DFT results

Task: estimate the DFT-HSE06 result for Li6AsS5At (P1).
Answer: computed Eg^dir 2.28 eV, computed band gap in the presence of spin-orbit coupling 1.83 eV and computed smallest direct gap including spin–orbit coupling (SOC) 1.83 eV

Task: estimate the DFT-r2SCAN result for Zr5Pb3Se (P63/mcm).
Answer: mean imaginary part of the interband dielectric function from 800 to 2500 nm 35

Q: What does DFT-HSE06 give for C20H18N4O15P2V4 (P-1)?
A: The computed Eg^dir is 2.77 eV.

Q: What does DFT-r2SCAN give for Gd2RuGa6 (Fm-3m)?
A: The occupation n_4s per Ga atom is 1.0, the centroid of the occupied Ga 4s PDOS (EF = 0) is -6.49 eV, the occupation n_4p per Ga atom is 2.0 and the centroid of the occupied Ga 4p PDOS (EF = 0) is -3.28 eV.

Task: estimate the r2SCAN+rVV10 result for RaPb2Se3 (Immm).
Answer: electron m* (∥ b) 0.098 mₑ, effective electron mass in the a direction 0.75 mₑ and electron effective mass along the c axis 1.3 mₑ

Q: What does r2SCAN+U give for Ca2MnO4 (Cmce)?
A: The second-order elastic constant C11 is 269 GPa, the second-order elastic constant C12 is 110 GPa, the second-order elastic constant C13 is 113 GPa, the second-order elastic constant C22 is 259 GPa, the second-order elastic constant C23 is 89.3 GPa and the second-order elastic constant C33 is 248 GPa.

Q: What does DFT-r2SCAN give for Ru2TaGe (I4/mmm)?
A: The interband imaginary permittivity ε″ at 3 eV is 35 and the interband imaginary permittivity ε″ at 5 eV is 14.

Q: What does r2SCAN + spin-orbit coupling give for KNbPSe5 (C2/m)?
A: The spin splitting ΔEVB is 0.00 meV, the spin-splitting coefficient αVB is 0.00 eV Å, the energy separation of the spin-split conduction bands is 0.00 meV and the conduction-band spin-splitting coefficient α is 0.00 eV Å.

Q: What does DFT-r2SCAN give for KGdBeS3 (Cmcm)?
A: The atomic volume is 24.0 Å^3/atom.

Task: estimate the r2SCAN+rVV10 result for HgHfSe2 (R3m).
Answer: me* 0.38 mₑ

Q: What does DFT-r2SCAN give for Zr2Pd2AlBi (I-42d)?
A: The shear modulus μ is 55.6 GPa, the tensile modulus is 144 GPa, the lateral contraction ratio ν is 0.30, the D_calc is 8.23 g/cm3, the K is 120 GPa and the AU is 0.09.

Task: estimate the DFT-r2SCAN result for Mg15Al (P-6m2).
Answer: interband imaginary permittivity ε″ at 0.5 eV 136, interband imaginary permittivity ε″ at 0.75 eV 109, interband imaginary permittivity ε″ at 1 eV 89, interband imaginary permittivity ε″ at 1.25 eV 47, interband imaginary permittivity ε″ at 1.5 eV 24 and interband imaginary permittivity ε″ at 2 eV 9.2

Q: What does r2SCAN+rVV10 give for C4H8Br2O2Zn (P21/c)?
A: The shear modulus μ is 6.8 GPa, the tensile modulus is 17.5 GPa, the lateral contraction ratio ν is 0.29, the D_calc is 2.59 g/cm3, the K is 13.6 GPa and the AU is 1.7.

Q: What does DFT-r2SCAN give for CaAg2Au (Cmcm)?
A: The DOS at the Fermi level (SOC included) is 0.32 per eV per atom.

Task: estimate the r2SCAN+rVV10 result for Tl3Mn2PaTe6 (C2/m).
Answer: electron effective mass mn* (density of states) 21 mₑ, effective conduction band density of states (300 K) 2.4e+21 cm⁻³, energy distance to the next-lowest conduction band with the same spin orientation 0.02 eV, hole mass 0.59 mₑ, valence-band density-of-states effective mass 0.72 mₑ and 300 K effective density of valence-band states NV 1.5e+19 cm⁻³

Task: estimate the DFT-r2SCAN result for Sr2LaSi4 (Immm).
Answer: computed Eg 0.00 eV

Task: estimate the r2SCAN+rVV10 result for C9H15F6N3O3PRe (P21).
Answer: dNN(N–H) 1.02 Å, dNN(H–C) 1.09 Å, dNN(C–O) 1.16 Å, dNN(P–F) 1.61 Å and dNN(Re–C) 1.90 Å

Q: What does DFT-r2SCAN give for Sc6Sb3AsSe2 (C2/m)?
A: The heat of formation is -1.44 eV atom⁻¹.

Task: estimate the r2SCAN+rVV10 result for TmScIn2Te4 (P2/m).
Answer: average Bader volume of Tm 16.5 Å³, average Bader volume of Sc 12.3 Å³, average Bader volume of In 28.6 Å³ and average Bader volume of Te 41.0 Å³

Task: estimate the DFT-HSE06 result for CsBa2MoF8 (P2/m).
Answer: maximum absolute site-projected moment within Mo spheres 1.77 μ_B

Q: What does r2SCAN+rVV10 give for KGaSe3 (P1)?
A: The occupation n_3p per K atom is 6.0, the mean energy of the filled potassium 3p states measured from the valence band edge is -13.57 eV, the occupation n_4s per Ga atom is 1.0, the mean energy of the filled gallium 4s states measured from the valence band edge is -6.99 eV, the occupation n_4p per Ga atom is 1.8 and the occupation n_4p per Se atom is 4.5.

Task: estimate the r2SCAN+rVV10 result for KNaCd2Br6 (R3).
Answer: electric field gradient (EFG) Vzz at potassium nuclei 1.35 ×10²¹ V/m², electric field gradient asymmetry η at the potassium nucleus 0.00, modulus of the potassium nuclear quadrupole coupling e²Qq/h 1.97 MHz, highest-frequency K NQR line 0.987 MHz, electric field gradient (EFG) Vzz at sodium nuclei 0.23 ×10²¹ V/m² and electric field gradient asymmetry η at the sodium nucleus 0.00

Task: estimate the DFT-r2SCAN result for TiGa2 (Cmmm).
Answer: atomic volume 15.4 Å^3/atom

Task: estimate the DFT-r2SCAN result for Hf3Zr2Sb2 (C2/m).
Answer: atomic volume 22.7 Å^3/atom